First-principles data

| Compound | Space group | Functional | ΔH<sub>f</sub> [eV/atom] |
|---|---|---|---|
| monoclinic Ca₂HfBiO₆ (calcium hafnium bismuth oxide) | No. 12 | SevenNet-0 (machine-learned potential) | -2.6 |